Task: estimate the HSE06 result for LaMnSbO6(11-20) (P312) (10.2 Å film).
Answer: electron affinity 4.36 eV

Task: estimate the HSE06 result for Si substituting for Ga (next to 1 Ga, 1 S and 2 Te) in a sheet of Ga2TeS (1 in 16) (remark: doubtful: it includes the strain energy of another functional's geometry).
Answer: substitution energy 1.95 eV